Computed values

nickel monoaluminide in Pm-3m, #221, vacancy-assisted gold migration, on Al's site, paired with a vacancy of Al by PBEsol on r²SCAN geometries (remark: not checked against measurements; activation energies built on it missed their lab check) → migration barrier (in all three dimensions) 2.66 eV, top of the highest hop in which the guest moves (above the lowest guest-vacancy pair) 2.66 eV
the Ti adatom on Si-terminated C54 TiSi2(111), ideal cut, with a the shortest axis and c the longest by DFT (r2SCAN) (remark: this method missed its lab check on pure metals' adatoms; a lower path may exist; uses lower magnetic states in which it wasn't relaxed; another, rearranged cut of this plane is lower; the path runs obliquely to this direction) → migration barrier (along [-110]) 1.67 eV, activation energy of diffusion, formation plus migration (along [-110], stoichiometric crystal at 300 °C) 2.83 eV, migration barrier (across [-110]) 1.67 eV, activation energy of diffusion, formation plus migration (across [-110], stoichiometric crystal at 300 °C) 2.83 eV